Calculated properties

r²SCAN on HSE06 geometries gives a Ru_Al center in wurtzite aluminum nitride (charge +2, spin 1/2, about Cs symmetry, nucleus: Ru with 4 N at 1.86 to 1.96 Å, part of the defect and with the most spin) (remark: transition-metal guests' couplings missed their lab check; the orbital term is left out, and may be large) a ¹⁰¹Ru Fermi-contact hyperfine parameter of 53.7 MHz and a ¹⁰¹Ru anisotropic hyperfine constant b (A∥ = a + 2b) of -26.3 MHz.

r²SCAN+rVV10 gives the etch step (*O)3SiF + Cl2(g) → (*O)2SiClF + *OCl (Cl2 breaking the Si-O back bond) on a-SiO2 surface with OH coverage of 4.1 nm⁻² (cleavage of the 1.63 Å bond of the Si initially coordinated by F at 1.59 Å and O at 1.60, 1.63 and 1.63 Å, cell area 1.45 nm²) (remark: one patch of a glass that a learned potential made; one site of one small amorphous model; the reference surface relaxed to a lower form; the surface is metastable, as it has a lower form) a HOMO level of the slab before the etch step (E_vac = 0) of -8.27 eV, a pre-reaction lowest unoccupied energy level of the slab with respect to vacuum of -1.97 eV and a dipole change Δμ per cell along the outward surface normal (adsorbed-product state minus starting surface) of 0.03 e Å.

G0W0@ωB97X-D3(BJ)//ωB97X-D3(BJ) predicts that gaseous PhCOOH (name: benzoic acid) has a negative of the energy of occupied level 7 relative to vacuum, counted from the highest, degenerate levels grouped of 14.3 eV, a negative of the energy of occupied level 8 relative to vacuum, counted from the highest, degenerate levels grouped of 14.9 eV, a negative of the energy of occupied level 9 relative to vacuum, counted from the highest, degenerate levels grouped of 15.3 eV, a negative of the energy of occupied level 10 relative to vacuum, counted from the highest, degenerate levels grouped of 15.6 eV, a negative of the energy of occupied level 11 relative to vacuum, counted from the highest, degenerate levels grouped of 15.6 eV and a negative of the energy of occupied level 12 relative to vacuum, counted from the highest, degenerate levels grouped of 16.4 eV.

PBEsol predicts that the band of the antisymmetric Mo-O stretch of O bonded to three Mo (the higher in wavenumber of 2 such; one mode per cell) at the reacting site after the step OMe* → O* + CH3* (earlier: OMe is adsorbed alone) on bare Mo(110) (1.1 nm² cell) (remark: such values missed their lab check in r2SCAN+rVV10; the product may have lower forms) has a vibrational frequency in the harmonic approximation of 413 1/cm.

HSE06 ΔSCF on r²SCAN+rVV10 geometries predicts that a surface Hf atom (bonded to 6 O; 0.9 Å below the adsorbate-free surface's top heavy atom) beside reacted SiHMe3 (split into C3H9Si (on Hf and O) and H (on Hf)) on bare monoclinic HfO2(001) (coverage 0.95 per nm²) (remark: its lab check passed, but had no case like this; the surface is metastable, as it has a lower form; its calibration, in a metal, may not carry over; other products may be lower; less sure for a transition metal in a compound) has a Hf 4f7/2 BE (vs. E_vac of the adsorbate-free surface, one-point calibration to experiment) of 22.06 eV.

r²SCAN on HSE06 geometries gives a Ca_Sn center in rutile tin dioxide in P42/mnm, no. 136 (charge +1, spin 3/2, about Cs symmetry, nucleus: Sn with 6 O at 1.97 to 2.14 Å, 2.14 Å from the atom with the most spin) (remark: the ground state is unsure) an atomic spin population (Voronoi partitioning) of -0.007 electrons.

harmonic transition-state theory on r²SCAN+rVV10//rev-vdW-DF2 gives the reaction Ni(iPr-dad)2* → Ni(iPr-dad)* + iPr-dad* on Ni/Si-terminated NiSi(111) precovered with 3.9 CH3 per nm² (1.54 nm² cell, iPr-dad: 1,4-diisopropyl-1,4-diazabutadiene) (remark: the same calculation in rev-vdW-DF2 missed its lab check on clean surfaces' barriers; DFT didn't follow the whole path; may be too fast, as any rise to the separated fragments isn't counted) a decadic logarithm of the forward rate coefficient in s⁻¹ at 200 °C of -3.3, a decadic logarithm of the forward rate coefficient in s⁻¹ at 300 °C of -0.6, a decadic logarithm of the forward rate coefficient in s⁻¹ at 400 °C of 1.2 and a log10 of the probability of reaction per impinging gas molecule at 300 °C, provided the layer does not block it of -11.8.

r²SCAN predicts that an In atom (bonded to 5 O and 1 H; to 5 O without the defect; 2.18 Å from the defect) at an O vacancy holding two H (charge 0; as two H on metals; the missing O was bonded to 3 In; nearest metals In at 2.0 Å, In at 2.1 Å, In at 2.2 Å, In at 3.3 Å and Zn at 3.3 Å) in amorphous In-Zn-O with In:Zn = 5:1 (remark: not checked against measurements; a learned potential made the glass; with the core hole its sign may differ) has an In 1s binding energy shift without final-state effects, relative to the In average in the defect-free film of 0.80 eV and an In 1s binding energy shift in the initial-state approximation, relative to the same atom without the defect of 0.58 eV.

HSE06 gives a Bi_Y center in cubic yttrium oxide (Y sublattice position coordinated by 6 O atoms, mean separation 2.28 Å, total spin magnetization 1 μB (charge state -1), 0 μB (charge state -2), metastable state of the -2 defect) (remark: one charge is never the lowest (negative U); the host also self-traps holes; such values missed their lab check) an emission bandwidth at 0 K for hole capture by a center of charge -2 of 0.43 eV.

r²SCAN ΔSCF predicts that a Ga atom (with a share of the trapped electrons; neighbours O at 1.86, 1.88 and 1.89 Å; nearest metal Zn at 2.59 Å; 1.56 Å from the defect) at an O vacancy with one H 2.4 Å away (charge -1; as H on metal; the missing O was bonded to 1 Ga and 2 Zn; the metals nearest to the vacant site are Zn at 1.5 Å, Ga at 1.6 Å, Zn at 1.6 Å, Zn at 3.5 Å and Ga at 3.6 Å) in underdense amorphous InGaZnO4 of density 5.24 g/cm³ (remark: not checked against measurements; a learned potential made the glass; metals trap two of the electrons, and in HSE06 such forms are almost never as stable as charge +1; without the cell's charged background, about 0.2 eV higher per unit of positive charge) has a ΔE_B(Ga 2p) with respect to the pristine-film Ga average of -0.92 eV.

PBEsol on r²SCAN geometries gives osmium diffusion via vacancies in Re (rhenium) in P63/mmc, no. 194 (occupying the Re lattice site, associated with a missing Re atom) (remark: not checked against measurements) a migration barrier in all three dimensions of 2.31 eV, a highest transition-state energy among the impurity hops, referenced to the ground-state impurity–vacancy complex of 2.31 eV and a binding energy of the solute–vacancy pair (positive values mean binding) of 0.03 eV.

r²SCAN+rVV10//rev-vdW-DF2 predicts that SiH3 adsorbed on Ir(111) precovered with hexafluoroacetylacetonate at 1.9 per nm² (1.61 nm² cell, hfac: hexafluoroacetylacetonate) (remark: the same calculation in rev-vdW-DF2 missed its lab check on clean surfaces; a bond is so stretched that an adsorbate may be little more than its pieces; an adsorbed state may be short-lived) has a ΔE_form (ref. SiH4(g) and H2(g)) of -1.96 eV.